Calculated properties

Task: estimate the ωB97X-D3(BJ) result for an intermediate of the gas-phase ligand exchange CrO2Cl2 + BH3 → CrH(O)2Cl + BH2Cl (singlet, with both the old and the new bonds).
Answer: distance between the Cr and Cl atoms whose bond is broken in the reaction 2.31 Å, Mayer bond order of the Cr–Cl bond broken in the reaction 0.65, distance between the B and H atoms whose bond is broken in the reaction 1.32 Å, Mayer bond order of the B–H bond broken in the reaction 0.48, r_Cr–H (bond formed during the reaction) 1.70 Å and Mayer bond order for the chromium–hydrogen bond established in the course of the reaction 0.43